With r2SCAN, we obtain for NiCuSb2 (P-3m1) (remark: not checked against measurements) a Ni-s fraction of the projected DOS at the Fermi energy of 1 %, a Ni p-orbital share of the PDOS at EF of 2 %, a Ni d-orbital share of the PDOS at EF of 24 %, a Cu-s fraction of the projected DOS at the Fermi energy of 4 %, a Cu p-orbital share of the PDOS at EF of 2 % and a Cu d-orbital share of the PDOS at EF of 9 %.
Calculations on the reaction O-MoOCl3* + H2O → O-MoCl3(OH)2* (addition across a double bond; following O-H* + MoOCl4 → O-MoOCl3* + HCl; the grafted Mo is bonded to one O of the surface) on hydroxylated α-cristobalite SiO2(101) with 4.9 single silanols per nm² (slab model with a 1.63 nm² lateral cell) with r2SCAN+rVV10 yield a bond distance of the new H-O bond in the product state of 0.96 angstrom and a bond distance of the new Mo-O bond in the product state of 1.87 angstrom.
Calculations on NH4⁺-assisted cleavage by F⁻ of the Si–O bond in a Si(OH)F2-OSiH3 cluster representing SiO2 in water (3 more waters included explicitly, 1 mol dm⁻³ etchant with its components already associated, proceeds associatively) with ωB97M-V/SMD//B3LYP-D4 (remark: this method missed its lab check; the vibrations don't confirm a saddle) yield an electronic energy of TS4 (Si–O bond cleavage) relative to the separated reactants of -47.3 kJ/mol.
With B2GP-PLYP-D3(BJ)//ωB97X-D3(BJ), we obtain for the gas-phase dissociative electron attachment e⁻ + nBuNH2 → CH3CH2CH2CHNH2 + H⁻ (parent molecule: butylamine) (remark: not checked against measurements) a thermochemical reaction threshold ΔE(0 K) of 3.29 eV.
Calculations on a Si atom (in H6NSi3; bonded to 2 H and N, and to 2 Mo of the surface; one of 3 alike) of reacted trisilylamine (split into H7NSi3 (on Mo) and 2 × H (on Mo)) on bare Mo(110) surface (coverage 0.89 × 10¹⁴ cm⁻²) with r2SCAN on r2SCAN+rVV10 geometries (remark: other products may be lower) yield a ground-state q_Bader(Si) of 1.66 e, a QTAIM charge of Si in the presence of the core hole, including the hole's charge of 0.89 e, an adsorbate's uptake of Bader electrons in response to core ionisation (overstates the charge transfer) of 1.04 and a difference between the highest and lowest initial-state Si 2p3/2 shifts of like atoms of 0.25 eV.
With ωB97M-V/SMD//B3LYP-D4, we obtain for water attack on cluster-modeled InAs (InCl2(H2O)-AsH2) with In-As bond rupture in aqueous solution (hydrolysis pathway, in pure water, 3 extra water molecules treated explicitly) (remark: this method missed its lab check; includes the metal's uptake of water; the metal may hold too few waters) a Gibbs energy change ΔG for forming the prereaction complex from the separated reactants at 25 °C of 6.6 kJ/mol, a free energy ΔG at 25 °C of the first activated complex, for transfer of H, taking the separated reactants as zero of 92.2 kJ/mol, a G_rel of the intermediate (bond retained, no new ligand but H₂O on the metal, T = 25 °C, isolated reactants as zero) of 41.7 kJ/mol, a ΔG‡(TS2) with respect to the separated reactants for In–As bond scission at 25 °C of 50.5 kJ/mol and a Gibbs free energy of the product complex relative to the separated reactants at 25 °C of 45.6 kJ/mol.
Calculations on Si2H6* dissociation to SiH3SiH2* + H* over the hexagonal MoSi2(10-11) surface with Si termination with RPBE//rev-vdW-DF2 (remark: the saddle is mainly another motion than the bond's breaking; the reactant is unbound in this method, so this means little) yield an ETS − EIS, with the adsorbed reactant as initial state of 0.40 eV.
Calculations on silicon at the titanium position (Si(Ti)) in tetragonal BTO (P4mm) (using elemental reference phases for the atomic chemical potentials) with rev-vdW-DF2 with HSE06 band edges (remark: the perfect host is probably unstable at 0 K; not checked against measurements) yield a midgap formation energy of 2.44 eV and a favoured charge state with the Fermi energy at the middle of the band gap of 0.00 e.
Calculations on the gas-phase dissociative electron attachment e⁻ + Si3Cl8 → SiCl3SiClSiCl3⁻ + Cl (parent molecule: octachlorotrisilane) with r2SCAN-D4//ωB97X-D3(BJ) (remark: not checked against measurements) yield a thermochemical reaction threshold ΔE(0 K) of 1.07 eV.
Calculations on an O atom (bonded to 1 In and 3 Zn; 3.74 Å from the defect) at interstitial H (charge -1; as H on metal; nearest metals Zn at 1.6 Å, In at 2.0 Å, Zn at 3.0 Å, Ga at 3.1 Å and Zn at 3.2 Å) in amorphous In-Ga-Zn-O (In:Ga:Zn = 5:1:6) with r2SCAN (remark: such values missed their lab check; a learned potential made the glass; usually not the lowest form at this charge) yield a ¹⁷O NMR quadrupolar coupling parameter C_Q of -2.81 MHz and an electric field gradient asymmetry parameter of 0.58.
With rev-vdW-DF2, we obtain for OH adsorbed on the Co(0001) surface a Bader net charge Q_ads of -0.57 e, a ΔΦ_ads at an area of 0.85 nm² per adsorbate of -0.54 eV and a maximum harmonic vibrational wavenumber of the adsorbate of 3648 cm^-1.
Calculations on Cl replacing Co at the Σ5 (310) symmetric tilt boundary about [001] in fluorite-structured CoSi2 (1 solute atom per 0.89 nm²) with PBEsol (remark: not checked against measurements) yield a minimum segregation energy over all sites, relative to a substitutional site in bulk CoSi2 (negative if bound) of -0.60 eV.